Computed values

* monoclinic Ge$_5$Si (space group P2$_1$, No. 4): PET-OMAD-S (machine-learned potential) lowest zone-center optical phonon frequency (negative if imaginary) 34.96 cm⁻¹
* SrSc2In3 (space group P4/mmm), neutral Sc-on-Sr antisite, 24-atom cell, from the pure elements: OFR2 (remark: doubtful: it includes the strain energy of another functional's geometry) defect formation enthalpy ΔH$_f$ 0.7 eV
* trigonal Sn$_4$ZrS$_2$Se$_8$ (space group P3m1, No. 156): HSEsol+SOC calculated maximum bandgap in the neighbourhood of the Fermi energy 1.069 eV, calculated gap between the highest occupied and lowest unoccupied levels 1.069 eV
* monoclinic CoFeTi$_6$ (space group C2/m, No. 12): PBEsol calculated VBM–CBM gap 0.0 eV
* orthorhombic SiC (space group Amm2, No. 38), neutral vacant C site (next to 4 Si), 48-atom cell: PBEsol calculated maximum bandgap in the neighbourhood of the Fermi energy 0.261 eV, calculated gap between the highest occupied and lowest unoccupied levels 0.261 eV; vs lab value: undoped SiC (4H, P63mc): band gap 3.2 eV (300 K)
* SrInGeH (space group P3m1), neutral Sr vacancy, 36-atom cell: r²SCAN mean outward relaxation of the nearest neighbours around the defect 0.114 Å, maximum change in position of a host atom 0.211 Å
* trigonal In$_3$CuPd$_2$La$_3$ (space group P31m, No. 157): r²SCAN mean density of states in a window of roughly ±0.4 eV centred on E$_F$ 0.576 states/eV per atom
* rhombohedral ZnCN$_2$ (space group R-3m, No. 166): HSE06 unit-cell parameter a 3.266 Å, c-axis length 13.99 Å, crystal density 4.064 g/cm^3, mean NN distance 1.463 Å, mean Zn–neighbor distance (6 nearest neighbors) 2.188 Å
* Pb8S5Se3 (space group Cm): PBEsol bulk modulus K 57 GPa
* tetragonal KRb₄F₅ (space group I4/m), (100) face, d_slab = 8.8 Å: SevenNet-0 (machine-learned potential) γ$_{surf}$ 0.2 J m⁻²
* CoNiB (space group Fdd2), (010) surface, 6.9 Å film: r²SCAN workfunction 5.3 eV
* CeC2, (110) film, about 10 Å thick, with La for the outermost Ce: HSE06 mean density of states in a window of roughly ±0.2 eV centred on E$_F$ 0.355 states/eV per atom
* hexagonal Zn$_6$AuPd$_2$ (space group P-62m, No. 189), neutral vacant Pd site, 27-atom cell, from the pure elements: PBEsol defect formation enthalpy ΔH$_f$ 1.8 eV
* 2H-WTe2 (space group P63/mmc), sheet, 4 layers: revTPSS CBM depth below vacuum 3.8 eV
* monoclinic Hg$_9$BeMg$_2$S$_6$Te$_6$ (space group Cm, No. 8): PBEsol average volume per atom 28 Å³ per atom
* monoclinic Al$_2$Ga$_3$N$_3$SbAs (space group Cm, No. 8): PBEsol (remark: doubtful: the cell and its end members may not have kept one structure) alloy formation enthalpy from the Cm parent compounds Ga$_3$Al$_2$N$_3$As$_2$ and Ga$_3$Al$_2$N$_3$Sb$_2$ 58.86 meV/atom
* trigonal AlGa$_3$P$_3$Sb (space group P3m1, No. 156), Zn-on-Al substitution (next to 3 P and 1 Sb), 1 in 6: PET-OMat-S+D3(BJ) (machine-learned potential) substitution energy E$_{sub}$ 0.4 eV
* monoclinic ZnCdMgO$_3$ (space group P2/m, No. 10), neutral vacant Zn site (site 1 of 2), 24-atom cell, from the pure elements: PBEsol defect formation enthalpy ΔH$_f$ 3.7 eV
* Ta10Nb3 (space group P-1), (010) surface, 5.4 Å film: HSE06 (remark: doubtful: it includes the strain energy of another functional's geometry) γ$_{surf}$ 3.0 J m⁻²
* tetragonal Hg$_8$SeTe$_7$ (space group P-42m, No. 111): PBEsol C$_{33}$ 53.35 GPa, C$_{44}$ 20.53 GPa, VRH Poisson's ratio 0.354
* cubic GaZnScCa (space group F-43m, No. 216), (110) surface plane, 12.2 Å film: r²SCAN workfunction 3.4 eV
* tetragonal AlAgGeS$_4$ (space group I-4, No. 82), neutral vacant S site, 35-atom cell: r²SCAN calculated maximum bandgap in the neighbourhood of the Fermi energy 2.273 eV, calculated gap between the highest occupied and lowest unoccupied levels 2.273 eV
* MgAu3Zn4 (space group C2/m), (010) surface, 7.3 Å film: PBEsol (remark: doubtful) mean density of states in a window of roughly ±0.2 eV centred on E$_F$ 0.324 states/eV per atom
* orthorhombic Cd$_2$SeTe (space group Pmn2$_1$, No. 31), (100) surface plane, 8.9 Å film: r²SCAN+rVV10 CBM depth below vacuum 4.0 eV
* trigonal CdI$_2$ (space group P-3m1, No. 164), freestanding sheet, 1 layer: mBEEF (remark: doubtful: it includes the strain energy of another functional's geometry) ΔH$_f$ -0.7 eV/atom
* tetragonal GaNiSc$_2$ (space group P4/mmm, No. 123), neutral vacant Ni site, 32-atom cell, from the pure elements: PBEsol defect formation enthalpy ΔH$_f$ 1.4 eV
* tetragonal Al$_2$AuSc$_3$ (space group P4/mmm, No. 123): r²SCAN average volume per atom 19 Å³ per atom
* orthorhombic IrV$_2$Ti (space group Ama2, No. 40): PET-OMAD-S (machine-learned potential) average volume per atom 14 Å³ per atom
* Pt3Ni5 (space group Cmmm): PBEsol ΔH$_f$ -0.1 eV/atom
* Zr3TiSe8 (space group R-3m): HSE06+D3(BJ) calculated maximum bandgap in the neighbourhood of the Fermi energy 0.335 eV, calculated gap between the highest occupied and lowest unoccupied levels 0.335 eV
* orthorhombic PdLaMg$_2$ (space group Cmcm, No. 63), (110) surface plane, 11.9 Å film: rev-vdW-DF2 workfunction 3.7 eV
* Mo2VSe5Te (space group Cm), sheet, 1 layer: HSE12s magnetic moment per atom 0.1 μB/atom